Calculated properties

Q: What does rev-vdW-DF2 give for the reaction Rh(CH2CHCH2)(CO)2* → Rh(CH2CHCH2)(CO)* + CO* on Al/Rh-terminated RhAl(110) precovered with 15.8 Rh per nm² (1.01 nm² cell)?
A: The d(Rh–C) at the transition state for the bond being cleaved is 2.98 Å, the rigid-slab imaginary frequency at the first-order saddle point, given as a positive number is 54 cm^-1, the q_Bader(ads) at the TS is -0.17 e and the ZPVE correction to the forward barrier height is -0.02 eV.